Simulation summary

* tetragonal SrHfO3 (space group I4/mcm): r²SCAN volume 13.6 Å³/atom
* Fe5Hg (space group Cmmm): MACE-MPA-0 (machine-learned potential) volume 13.4 Å³/atom
* MnCo2B4 (space group Immm), spins 90° spiral: DFT-LDA volume 7.3 Å³/atom
* SrCuSb (space group P63/mmc): HISS+SOC volume 26.2 Å³/atom